Calculated properties

Formula	Symmetry	Case	Functional	Electron affinity χ [eV]
BiPbK	P6$_3$mc, hexagonal	(10-10) slab, thickness t = 4.0 Å	DFT (r2SCAN)	3.8
ReMoTaS$_6$	-	sheet	hybrid DFT (HSE06)	4.3